First-principles data

amorphous Al2O3/amorphous InGaZnO4 heterostructure, N on O's site with added H (charge +6; 3.7 Å into the amorphous InGaZnO4 from the interface; nearest its centre are O at 0.8 Å, H at 1.1 Å and N at 1.1 Å) in a stack by PBEsol on HSE06 geometries (remark: atoms' shifts narrowly missed their lab check; one small model of the interface; includes a wider rearrangement of the stack; an unsure alignment; atoms move off their sites) → defect-induced O 1s core-level binding energy shift (initial-state approximation, single atom at 3.6 Å from the defect centre, lower-valued of 2 groups there) 1.04 eV, initial-state O 1s core-level shift (CLS) in binding energy due to the defect for a single atom at 3.6 Å from its centre (higher in value of 2 inequivalent sites there) 1.14 eV, O 1s ΔBE due to the defect (initial state, single atom, r = 3.7 Å from the defect centre) 1.59 eV, In 3d ΔBE due to the defect (initial state, single atom, r = 3.7 Å from the defect centre) 0.87 eV, O 1s ΔBE due to the defect (initial state, single atom, r = 3.8 Å from the defect centre) 1.00 eV
Si(110):H (1 H per top Si), etch step (*Si)(*SiH)2Si• + CH3Cl(g) → (*Si)(*SiH)2SiCl + CH3(g) (the dangling bond taking Cl from CH3Cl), 1.25 nm² slab model by transition-state theory on RPBE//r2SCAN+rVV10 (remark: r2SCAN+rVV10 missed its lab check on barriers; semilocal DFT tends to lower or remove radicals' barriers) → log10 of the elementary-step rate per free surface site in s⁻¹ from the gas at p = 1 Torr and T = 25 °C -5.7, log10 of the elementary-step rate per free surface site in s⁻¹ from the gas at p = 1 Torr and T = 250 °C -1.9, log10 of the elementary-step rate per free surface site in s⁻¹ from the gas at p = 1 Torr and T = 600 °C 0.4
wurtzite Ga0.67Sc0.33N(0001) film sandwiched between two Au(111) electrodes under short-circuit boundary conditions, single-domain ordered alloy film of 8 cation planes, less abundant cation in zigzag chains, atomically sharp contacts to fcc gold strained to the film, first plane at the interface P points away from by r2SCAN+rVV10 (remark: not checked against measurements) → average Bader charge of the cations in cation plane 1 1.70 e, average Bader charge of the cations in cation plane 2 1.70 e, average Bader charge of the cations in cation plane 3 1.70 e, average Bader charge of the cations in cation plane 4 1.70 e, average Bader charge of the cations in cation plane 5 1.70 e, average Bader charge of the cations in cation plane 6 1.70 e
NbSi2 (P6222), Ti migration by the interstitial mechanism by PBEsol on r2SCAN geometries (remark: not checked against measurements) → migration energy along [001] 0.49 eV, 3D migration barrier 0.69 eV, solution energy at the highest saddle point, relative to bulk Ti 4.36 eV
wurtzite Al0.86Sc0.14N(0001) film sandwiched between Ta-terminated TaN(111) electrodes under short-circuit conditions, t = 8 cation layers, cation-ordered alloy (minority species in zigzag chains), TaN (B1) strained to lattice-match the film, abrupt monodomain model, P directed away from this interface by r2SCAN+rVV10 (remark: not checked against measurements; an electrode reconstructed) → number of contacts per unit area between film N and electrode Ta atoms 11.5 per nm², d_min(N_film–Ta_electrode) 2.01 Å, mean contact distance between the film's nitrogen and the electrode's tantalum atoms 2.15 Å, number of contacts per unit area between film Sc and electrode N atoms 1.6 per nm², d_min(Sc_film–N_electrode) 2.45 Å, mean contact distance between the film's scandium and the electrode's nitrogen atoms 2.45 Å
initially bare Au(111), after adsorbing 10.3 F per nm², removal of one surface atom as AuF(g), 0.87 nm² cell by RPBE//r2SCAN+rVV10 (remark: not checked against measurements; a rebuilt layer, which a real surface needn't reach; an upper bound) → E_removal (easiest site found, any ligands from the surface) 1.74 eV
formation of 2 OH* from H2O* and O* on the Al-terminated (100) facet of NiAl by r2SCAN+rVV10//rev-vdW-DF2 (remark: the same calculation in rev-vdW-DF2 missed its lab check; no saddle, as the path falls straight to the products) → Ea along the proposed path (from separately adsorbed reactants) 0.03 eV
monoclinic hafnium oxide (P2_1/c, #14), complex of a Ti-for-Hf substitution and a F-for-O substitution, charge 0, spin 1/2, on the O site with 3 Hf at a mean 2.08 Å, about C1 symmetry, nucleus: F with 2 Hf at 2.12 to 2.24 Å and 1 Ti at 2.21 Å, part of the defect, 2.21 Å from the atom with the most spin by DD-PBE0 on HSE06 geometries → isotropic ¹⁹F hyperfine coupling constant 0.55 MHz, ¹⁹F axial hyperfine parameter (A∥ − a_iso)/2 12.3 MHz, Voronoi spin population of the atom 0.018 electrons
interstitial H near the interface of SiO2 on the polar faces of Al0.25Ga0.75N, 3.6 Å into the amorphous SiO2 from interface 2, the N face, (000-1), of Al0.25Ga0.75N against SiO2, bonded to 1 O at charge +1, bonded to 1 Ga at charge -1, Fermi level at the VBM of Al0.25Ga0.75N, against H2 molecules by DFT (r2SCAN) (remark: one site in one model; includes a wider rearrangement of the stack; not checked against measurements) → defect formation energy in charge state -1 2.92 eV
α-cristobalite SiO2(101) slab terminated by 4.9 single Si–OH groups per nm² of surface, etch step (*O)SiF3 + HCl(g) + H2O(g) → *OH + H2O(g) + SiClF3(g) (HCl breaking the last Si-O back bond, with H2O as the proton's relay; once the site has reacted with 2 HF), 1.63 nm² slab model by RPBE//r2SCAN+rVV10 (remark: not checked against measurements) → reaction energy from separated reactants to separated products 0.10 eV, ΔE on going from isolated reactants to isolated products at the preferred site among those tested -0.05 eV, reaction energy from separated reactants to adsorbed products 0.06 eV, energy to remove the two co-adsorbed product molecules to the gas phase 0.04 eV
reaction Al(N(CH3)2)2(Cp)* → Al(N(CH3)2)2* + (Cp)* on Al/Cu-terminated η2-CuAl(001) (axes b < c < a) by rev-vdW-DF2 (remark: this method puts whole depositions too far uphill; an adsorbate's ring lies on the surface, and has nearly left its metal) → ΔE_rxn (species adsorbed separately) -0.32 eV
HfZrO4 (Pc), N on O's site next to Y on Hf's site, polar orthorhombic phase, Hf and Zr in alternate (001) planes, charge +2, at a 3-fold site of O, C1 symmetry by HSE06 at r2SCAN's lattice → interatomic distance d_N–O from the defect N, averaged over 2 adjacent O atoms 1.441 Å
tetragonal germanium dioxide, Al-for-Ge substitution, overall spin moment 1 μB when the defect charge is 0, 0 μB when it is -1 by hybrid DFT (HSE06) → mass-weighted lattice relaxation ΔQ between the 0 and -1 charge states 2.08 amu^½ Å, largest single-atom relaxation between charge states 0 and -1 0.17 Å
gaseous CF3NO, name: trifluoronitrosomethane by binary-encounter-Bethe (BEB) theory on G0W0 levels//ωB97X-D3(BJ) (remark: not checked against measurements) → electron energy at which the ionization cross section peaks 114 eV
Si3H8* + Cl* ⟶ SiH3SiH2SiH2* + HCl* over the Si-terminated tetragonal-phase WSi2(112) slab precovered with 8.0 Cl atoms per nm², lateral cell area: 1.24 nm² by rev-vdW-DF2 (remark: the layer has a lower arrangement that the search missed; the barrier may be too high, as the path starts above the reactants' lowest state; the surface itself rearranges; the layer rearranges into a higher form than its reference, and a lower one may exist; may include a further rebuilding of the surface) → dTS(Si-H), breaking bond 1.80 Å, forming H-Cl bond distance at the TS 1.66 Å, modulus of the imaginary harmonic frequency of the transition structure on a rigid slab 774 cm-1, net atomic Bader charges summed over the adsorbate in the transition state -0.20 e, ZPE correction to the forward barrier -0.10 eV
hexacoordinate site on the (100) face of ScF3, reaction Sc(NMe2)3* → Sc vacancy + Sc(NMe2)3(g) at a top Sc atom (originally bonded to 6 F), A = 1.62 nm² per surface cell by r2SCAN+rVV10 (remark: not checked against measurements; a state may be metastable; includes a rearrangement of the surface; the vacancy's form may be peculiar to r2SCAN+rVV10) → energy required for desorption of the etch product 4.10 eV